Q: What does HSE06 give for the As_{O} defect in bixbyite indium sesquioxide (charge +2, spin 1/2, about C1 symmetry, nucleus: In with 4 O at 2.06 to 2.17 Å and 1 As at 2.43 Å, 2.43 Å from the atom with the most spin) (remark: this charge is never the stable one; the isotropic part lacks core polarization)?
A: The Fermi contact hyperfine parameter a of ¹¹⁵In is -110 MHz and the ¹¹⁵In dipolar hyperfine coupling T (A∥ = A_iso + 2T) is 3.85 MHz.